Calculated properties

Q: What does a mean-field microkinetic model on RPBE//rev-vdW-DF2 (worse than guessing on published processes) give for thermal ALD of Ir on Ir(111) from IrH(CO)4, then (CH3)2NNH2 (doses: 10 Pa for 2 s then 100 Pa for 10 s, with 5 s purges) (remark: this model missed its lab check; the model has no sink for the precursor's carbon, so any that stays limits growth; unlimited, CVD-like growth from an endless supply of gas, with solid C favoured)?
A: The net Ir atom uptake per ALD cycle at 100 °C is 5.0 atoms/nm², the net Ir atom uptake per ALD cycle at 200 °C is 1900 atoms/nm² and the net Ir atom uptake per ALD cycle at 300 °C is 120000 atoms/nm².